First-principles data

Sc<sub>2</sub>N<sub>3</sub> [#164]
functional: HSE06
density of states within about 0.2 eV of the Fermi level: 0.417 states/eV per atom

TiB [#62], +4.5% uniaxial strain along [100], other dimensions held
functional: HSE06
density of states within about 0.2 eV of the Fermi level: 0.348 states/eV per atom
energy relative to the unstrained cell: 29.17 meV/atom
uniaxial stress, positive in tension: 18.94 GPa

Pt<sub>2</sub>Si [#189], +2.25% shear strain between [1-100] and [0001]
functional: PBEsol
density of states within about 0.2 eV of the Fermi level: 0.203 states/eV per atom
energy relative to the unstrained cell: 2.283 meV/atom
shear stress: 2.262 GPa

InAg<sub>3</sub> [#139], +1.6% uniaxial strain along [001]
functional: PBEsol
density of states within about 0.2 eV of the Fermi level: 0.299 states/eV per atom
mean Fermi velocity: 12.11 10⁵ m/s
energy relative to the unstrained cell: 0.611 meV/atom
uniaxial stress, positive in tension: 0.445 GPa

BiMoBaO<sub>6</sub> [#149], on the lattice of BaMoSbO6
functional: WC
density of states within about 0.2 eV of the Fermi level: 0.329 states/eV per atom

Sc<sub>2</sub>GeS [#156]
functional: OFR2
density of states within about 0.2 eV of the Fermi level: 0.610 states/eV per atom

AlB2-type NbB<sub>2</sub>, +2.25% shear strain between [1-100] and [11-20]
functional: LDA
density of states within about 0.2 eV of the Fermi level: 0.351 states/eV per atom
mean Fermi velocity: 8.018 10⁵ m/s

RuNi2Ge4 [R-3m]
functional: GAM
density of states within about 0.2 eV of the Fermi level: 0.534 states/eV per atom

NiRhMo<sub>2</sub> [#123]
functional: HSE06
density of states within about 0.2 eV of the Fermi level: 0.616 states/eV per atom
mean Fermi velocity: 5.153 10⁵ m/s
shear modulus (Hill average): 135.7 GPa
Young's modulus (Hill average): 350.7 GPa
elastic constant C11: 554.3 GPa
elastic constant C12: 106.0 GPa

Cu<sub>4</sub>AgRu<sub>2</sub> [#160], +2.25% biaxial strain in the (0001) plane
functional: vdW-DF-cx
density of states within about 0.2 eV of the Fermi level: 0.892 states/eV per atom

MAX-phase GaNb<sub>2</sub>C
functional: AM05
density of states within about 0.2 eV of the Fermi level: 0.436 states/eV per atom

Ir<sub>3</sub>MoTi<sub>4</sub> [#139]
functional: vdW-DF-cx
density of states within about 0.2 eV of the Fermi level: 0.537 states/eV per atom